Computed values

At the revTPSS level, ZnSiN2 (space group R3m, rhombohedral) (at the lattice parameters of ZnGeN2) shows a calculated direct band gap of 0.401 eV.